Calculated properties

transition-state theory on HSE06-D3(BJ)//r²SCAN+rVV10 predicts that the reaction N-H* + RuO4 → N-RuO3(OH)* on α-cristobalite SiO2(101) surface with 4.9 NH2 groups per nm² (in-plane cell area 1.63 nm², pressure of the gas 10 Pa) (remark: r2SCAN+rVV10 missed its lab check on sticking probabilities; its electronic state is in doubt; the slab has a lower form; the surface is metastable, as it has a lower form) has an Arrhenius Ea of the reaction from the adsorbed state at 250 °C of 1.37 eV, a log10 of the surface reaction rate constant relative to the adsorbed state, k in s⁻¹, T = 250 °C of -0.8, a log10 of the backward rate constant (s⁻¹) at 250 °C of 8.2 and a log10 of the gross forward rate per site in s⁻¹ at 250 °C, not corrected for the reverse reaction of -8.9.